Simulation summary

PBEsol on r2SCAN geometries gives the recoil ejection of F from the surface of initially bare monoclinic HfO2(-111), then modified (added HF: 1.5 per nm²) (kick along the outward normal to the F atom, which has 1 F-Hf bond to the surface and lies 0.07 Å below the highest atom, 1.31 nm² cell at 0 K) (remark: not checked against measurements) an unrelaxed removal energy of neutral F (all atoms fixed) of 7.51 eV.

r2SCAN-D4/SMD//B3LYP-D4 gives OH⁻ attack on the Si-O bond of the cluster Si(OH)3-OC2H5 representing deposited SiO2, aqueous phase (3 additional explicit water molecules, 1 M etchant, associative mechanism) (remark: this method missed its lab check) a Δ‡G at 25 °C (greatest increase from the reactants or any preceding local minimum) of 49.3 kJ mol⁻¹ and a log₁₀(k_TST/s⁻¹) per bond (25 °C, [etchant] = 1 M) of 4.1.

r²SCAN predicts that cleavage fracture on (11-20) planes in hexagonal Hf (P6_3/mmc) (interlayer spacing 1.60 Å at the cleavage plane) has a surface broken bond density Db of 43.1 per nm² and an elastic stiffness C′_33 (x′_3 along the plane normal) of 197 GPa.

HSE06 gives a calcium dopant on a gallium site in cubic ordered Ga0.875Al0.125As (F-43m) (ordered alloy, 24g, As×4 at 2.46 Å on average) (remark: spin-orbit coupling matters here, and is left out; may be too deep; not checked against measurements) a (0/−) defect level above the top of the valence band of 0.24 eV and a (0/−) defect level below the bottom of the conduction band of 1.25 eV.

PBEsol ΔSCF on r2SCAN+rVV10 geometries gives a surface Ir atom (bonded to 9 Ir, and to Cl and Mo of the adsorbate; 0.1 Å above the adsorbate-free surface's top heavy atom) beside the adsorbed product of the step MoO2Cl2 → MoOCl2* + O* on bare Ir(111) (coverage 0.98 per nm²) (remark: its lab check passed, but had no case like this; the product may have lower forms) an EB(Ir 4f7/2) (EF = 0, calibrated to one experimental line) of 60.59 eV and an Ir 4f7/2 binding energy shift relative to the substrate peak of -0.22 eV.

r²SCAN gives interstitial O in amorphous In-Ga-Zn-O with an In:Ga:Zn atomic ratio of 4:1:1 (at a site where it rests at charge 0 as a peroxide ion, with O bonded to In at 2.32 Å, In at 2.35 Å, Zn at 2.49 Å, and O bonded to In at 2.24 Å, In at 2.27 Å, In at 2.62 Å) (remark: a learned potential made the glass; not checked against measurements, and a related check on crystals missed; the RPA puts such levels lower in energy; one site in one model; includes a lasting rearrangement of the glass) a (0/2−) defect level below the bottom of the conduction band of 0.45 eV.

r2SCAN on HSE06 geometries gives a zinc dopant on an aluminum site adjacent to the aluminum vacancy in 2H-AlN (charge -1, spin 3/2, about Cs symmetry, nucleus: Al with 4 N at 1.83 to 1.90 Å, 3.86 Å from the atom with the most spin, mean of 2 alike) a ²⁷Al CQ of -6.33 MHz and a spin density integrated over the atom's Voronoi cell of 0.001 electrons.

r2SCAN-D4//ωB97X-D3(BJ) gives the gas-phase dissociative ionization e⁻ + Co(vtms)(CO)2(NO) → Co(CO)2(NO)⁺ + SiMe3(vinyl) + 2 e⁻ (vtms: vinyltrimethylsilane) (remark: not checked against measurements) an Eth (thermochemical, 0 K) of 9.60 eV.